Calculated properties

rutile TiO2 with 2 Al for Ti and 2 Ta for Ti in 8 formula units, lowest arrangement found, stress-free, space group Imma, the ideal rutile cell's axes a ≤ b / PBEsol on r2SCAN+rVV10 geometries (remark: not checked against measurements) / average Born effective charge of Ta along the a axis 7.73 e / bb component of the Born effective charge tensor averaged over Ta sites 7.73 e / mean tantalum Born dynamical charge along c 7.13 e / average Born effective charge of O along the a axis -2.71 e / bb component of the Born effective charge tensor averaged over O sites -2.71 e / mean oxygen Born dynamical charge along c -3.21 e